Simulation summary

revPBE run on MgGeO₂ in Cmc2₁ finished: theoretical smallest direct gap = 2.422 eV